Calculated properties

We ran rev-vdW-DF2 on the sublimation 1/2 Ba2(C9H19N4)4(s) → BaC18H38N8(g) (C9H19N4 has SMILES CC(=CC(C)=NN(C)C)[N-]N(C)C) (molecular crystal, space group P-1, 1 formula unit per primitive cell) (remark: this method missed its lab check on differences between like compounds; probably too high, as the crystal has no thermal expansion or disorder; a very soft mode may overstate the entropy and pressure) and found that its S$_{gas}$ − S$_{solid}$ at 298 K and 1 bar is 318 J/(mol K).
When solid Al(hmds)2(C7H13N)H (C7H13N has SMILES C1CN2CCC1CC2) (molecular crystal, space group P-1, 2 formula units per primitive cell, hypothetical packing copied from the Ga analogue) is calculated with rev-vdW-DF2 (remark: this method missed its lab check on differences between like compounds; probably too high, as the crystal has no thermal expansion or disorder), the S$_{gas}$ − S$_{solid}$ at 298 K and 1 bar is 229 J/(mol K).